DFT results

CoO₈Cl₂ in R3̄ was studied in rVV10, where its magnetic moment equals 0.27 μB/atom.

Within DFT (r2SCAN), the (100) surface of La2RhAl4Ge2 in I4/mmm (6.4 Å film) is found to have a surface energy of 1.22 J/m2.